Computed values

Crystal & System & Theory & Remark & Result \\
\hline
a-InGaZnO4 (cooling rate 3 K/ps) & O atom (neighbours Ga at 1.84 Å (which has 4 O), Ga at 1.91 Å (5 O), Zn at 2.09 Å (4 O), In at 2.65 Å (6 O); 2.54 Å from the defect) at interstitial H (charge -1; as H on metal; nearest metals Zn at 1.8 Å, Zn at 2.0 Å, Ga at 2.0 Å, Ga at 2.8 Å and Zn at 3.1 Å) & r2SCAN & such values missed their lab check; a learned potential made the glass; usually not the lowest form at this charge & quadrupole coupling C_Q of ¹⁷O -3.35 MHz; field-gradient asymmetry η 0.78 \\
amorphous multicomponent oxide with In, Ga and Zn cations in a mole ratio of 2:1:1 & O atom (bonded to 1 In and 2 Ga; 1.97 Å from the defect) at interstitial H (charge -1; as a hydroxyl; nearest metals Zn at 2.5 Å, Zn at 2.6 Å, Ga at 2.7 Å, In at 2.8 Å and Ga at 3.0 Å) & LAK on r²SCAN geometries & such values missed their lab check; a learned potential made the glass; the structure isn't a minimum in HSE06; metals trap two of the electrons, and in HSE06 such forms are almost never as stable as charge +1; includes a lasting rearrangement of the glass & quadrupole coupling C_Q of ¹⁷O 4.28 MHz \\
amorphous In-Ga-Zn oxide (In:Ga:Zn = 1:1:2) & O atom (bonded to 2 In, 1 Ga and 1 Zn; to 1 In, 1 Ga and 1 Zn without the defect; 2.96 Å from the defect) at an O vacancy holding two H (charge 0; as two H on metals; the missing O was bonded to 1 In, 1 Ga and 2 Zn; nearest metals In at 1.9 Å, Zn at 2.4 Å, Zn at 2.4 Å, Ga at 2.7 Å and Zn at 3.4 Å) & r2SCAN & such values missed their lab check; a learned potential made the glass; includes a lasting rearrangement of the glass & quadrupole coupling C_Q of ¹⁷O 1.59 MHz; field-gradient asymmetry η 0.80 \\
amorphous In-Ga-Zn oxide (In:Ga:Zn = 1:1:4) & O atom (bonded to 1 In and 2 Ga; 2.80 Å from the defect) at an O vacancy holding one H (charge -1; as H on metal; the missing O was bonded to 1 In, 1 Ga and 1 Zn; nearest metals Ga at 2.0 Å, In at 2.1 Å, Zn at 2.4 Å, In at 3.2 Å and Zn at 3.5 Å) & LAK on r²SCAN geometries & such values missed their lab check; a learned potential made the glass; it may ionize in a larger cell; metals trap two of the electrons, and in HSE06 such forms are almost never as stable as charge +1 & quadrupole coupling C_Q of ¹⁷O 5.19 MHz \\